{"formula": "hexagonal TbPdAl", "case": "(11-21) slab", "xc": "RPBE", "N adsorption energy (RPBE) [eV]": -1.25}